DFT results

Compound; Space group; System; Theory; Result
ZrRu; No. 221; on the lattice of TiRu; r²SCAN; "density of states within about 0.2 eV of the Fermi level 0.270 states/eV per atom; mean Fermi velocity 8.471 10⁵ m/s"
PdCu₃As₂; No. 115; -; DFT-LDA; density of states within about 0.2 eV of the Fermi level 0.344 states/eV per atom
titanium aluminide; No. 187; -0.8% biaxial strain in the (11-20) plane; r²SCAN; "density of states within about 0.2 eV of the Fermi level 1.161 states/eV per atom; mean Fermi velocity 3.174 10⁵ m/s; energy relative to the unstrained cell 0.931 meV/atom; mean in-plane stress, positive in tension -0.985 GPa"
TiMoS₄; No. 6; -; PBE+D3(BJ); density of states within about 0.2 eV of the Fermi level 0.576 states/eV per atom